Calculated properties

Pd2Au5Zn in Pbam by r²SCAN => electronic density of states near the Fermi level (within about 0.4 eV) 0.262 states/eV per atom
RhAuIn4 in P4/mmm, (101) surface, 11.1 Å film by BEEF-vdW => theoretical band-gap energy 0.00 eV
Ti5Pt3 in P63/mcm, neutral Ti vacancy (8-fold site), 32-atom cell, Ti-rich by r²SCAN => defect formation energy 1.56 eV
SrAgCuSi2 in I-4m2, point defect Zn_{Si}, sublattice concentration 1/10 by r2SCAN+rVV10+SOC => electronic density of states near the Fermi level (within about 0.4 eV) 0.333 states/eV per atom
ordered Na0.5Li0.5SnBr3 in R3, neutral point defect Na_{Sn} (site 1 of 2), 30-atom host supercell by r²SCAN (remark: doubtful: the moment doesn't fit the electron count, so bands are partly filled on this k-mesh) => total magnetization of the cell 0.778 Bohr magnetons, highest spin moment of any atom 0.188 Bohr magnetons
BaCaSb in P4/nmm, neutral point defect Ba_{Ca}, 24-site supercell, all Δμ = 0 relative to the elemental phases by HSE06 (remark: doubtful: it includes the strain energy of another functional's geometry) => defect formation energy 0.39 eV
CaFeSbO5 in C2/c, neutral point defect Xe_{i}, 32-atom host supercell by r²SCAN => theoretical largest gap near EF 1.852 eV, theoretical energy of the lowest unoccupied state relative to the highest occupied state 1.852 eV
ordered Mg0.75Zn0.25O in C2/c, point defect In_{Mg} (site 2 of 2), sublattice concentration 1/12 by r2SCAN+D3(BJ)-ATM (remark: doubtful: it includes the strain energy of another functional's geometry) => substitution energy 5.63 eV
TiSiC2 in Pmc21, (110) slab, 11.4 Å thick layer by HSE06 => theoretical minimum direct band gap 1.614 eV
Ag5Al3 in R3m, Ga substituting for Al (site 1 of 3), 1 in 12 by r2SCAN+rVV10 => substitution energy 0.13 eV
NiAl5 in P-3m1, (10-10) slab, 7.3 Å thick layer by PBEsol => γ_surf 1.17 J m⁻²
RbAgO2 in C2/c, point defect N_{O}, sublattice concentration 1/16 by r2SCAN+D4 => total magnetization of the cell 1 Bohr magnetons, highest spin moment of any atom 0.786 Bohr magnetons
TaTiCoRu5 in Pm by r²SCAN => mass per unit volume 11.85 g/cm³, average nearest-neighbor distance ⟨dNN⟩ 2.605 Å, lattice constant a 4.757 Å, b-axis length 4.304 Å, lattice constant c 5.428 Å, conventional unit-cell parameter β 90.75 deg
MnAu5Al in P4/mmm, neutral point defect Mn_{Al}, 28-site supercell, all Δμ = 0 relative to the elemental phases by PBEsol => defect formation energy 1.47 eV
Sr2TlInI6 in R3, neutral point defect I_{i}, 30-site supercell, all Δμ = 0 relative to the elemental phases by LDA (remark: doubtful: it includes the strain energy of another functional's geometry) => defect formation energy -0.53 eV
ZrTiCu in P4/nmm, point defect Hf_{Ti}, sublattice concentration 1/8 by PET-OMat-S (machine-learned potential) => substitution energy -0.01 eV